First-principles data

| Formula | Symmetry | Theory | Occupation n_3p per Si atom | Occupied Si 3p band centre relative to E_F [eV] | Occupation n_2p per B atom | Occupied B 2p band centre relative to E_F [eV] |
|---|---|---|---|---|---|---|
| Eu2Os2Si2B | C2/m | DFT-r2SCAN | 2.7 | -3.14 | 2.3 | -2.91 |